| Formula | Symmetry | Method | Result |
|---|---|---|---|
| scandium zirconium iron antimonide Sc3Zr3FeSb2 | P-62m | DFT (PBEsol) | net magnetic moment 0.00 μB/atom |
| ordered PBr0.5Cl3.5 | Cm | r²SCAN+D4 | formation energy -0.74 eV/atom |